First-principles data

At the GGA-PBEsol level, Ga4Al2N3P3 (P3m1) shows a calculated gap between the highest occupied and lowest unoccupied levels of 0.000 eV.